Calculated properties

- shorted MIM capacitor with a wurtzite GaN(0001) dielectric and W(110) electrodes, 8 cation planes thick, bcc W strained to fit the film, single domain, at the interface that the polarization points toward: r2SCAN+rVV10 (remark: not checked against measurements; an interface reacted; the film reconstructed here) areal number density of film Ga to electrode W contacts 27.4 per nm², shortest distance from a film gallium atom to an electrode tungsten atom 2.67 angstrom, average contact length d_avg from gallium in the film to tungsten in the electrode 2.97 angstrom